First-principles data

[DFT (r2SCAN)] PtCo4Fe3 [#123]: width of the hyperbolic frequency range = 0.00 eV, mean interband ε″ (800–2500 nm) = 34
[DFT (r2SCAN)] CaIr2In3 [Cmcm]: width of the hyperbolic frequency range = 0.00 eV, mean interband ε″ (800–2500 nm) = 32
[DFT (r2SCAN)] PdGa3 [Cmcm]: width of the hyperbolic frequency range = 0.00 eV, mean interband ε″ (800–2500 nm) = 46
[DFT (r2SCAN)] Ag5PtSc6 [#71]: width of the hyperbolic frequency range = 0.00 eV, mean interband ε″ (800–2500 nm) = 20